Calculated properties

formula, space group, system, method, remark, result
α-quartz silica, No. 154, "Si self-interstitial, N↑ − N↓ equivalent to 1 μB at q = +3 and 0 μB at q = +2", r2SCAN, one charge is never the lowest (negative U); an unsure charge correction; this method missed its lab check, triple donor level (2+/3+) above Ev 0.83 eV; triple donor level (2+/3+) below Ec 5.78 eV
amorphous-phase InGaZnO4, -, "O atom (bonded to 2 In, 1 Ga and 1 Zn; 2.73 Å from the defect) at an O vacancy holding one H (charge -1; as H on metal; the missing O was bonded to 1 In and 2 Zn; nearest metals Zn at 1.9 Å, In at 2.2 Å, Zn at 2.4 Å, Ga at 3.0 Å and Zn at 3.5 Å)", r2SCAN, "such values missed their lab check; a learned potential made the glass; metals trap two of the electrons, and in HSE06 such forms are almost never as stable as charge +1", C_Q(¹⁷O) 2.38 MHz; quadrupolar asymmetry parameter ηQ 0.77